Computed values

1. diamond cubic Si in Fd-3m, interstitial Zr, charge 0, spin 1, about C3v symmetry: r²SCAN on HSE06 geometries (remark: the ground state is unsure; not fully relaxed) total spin-up minus spin-down population of the Si atoms 1.47 electrons, total spin-up minus spin-down population of the Zr atoms 0.53 electrons